Simulation summary

Crystal; Symmetry; Theory; Calculated smallest valence-to-conduction band gap at the same k-point [eV]
Pt1 S4 Se2 Sn2; P3m1; DD-r2SCANH; 2.154